Calculated properties

Within DFT-PBE, Pb4Sn2P2O13 [Imm2] (at the lattice parameters of Pb4Sn2Sb2O13) is found to have an electron effective mass of 0.48 electron masses. cubic perovskite LaAlO3 (+3% strain applied along the [110] axis) was studied in DFT-PBEsol, where its energy relative to the unstrained cell equals 9.788 meV/atom and its uniaxial stress, positive in tension equals 9.808 GPa. Within DFT (LDA), WMoO6 [Imma] (under an applied pressure of 4.5 GPa) is found to have a computed band gap of 0.15 eV. Within PET-MAD-S 1.6 (machine-learned potential), SnSi3Ge4 [P-4m2] (-1.6% uniaxial strain along [001]) is found to have a lowest optical phonon at the zone centre (negative if imaginary) of 59.44 cm⁻¹.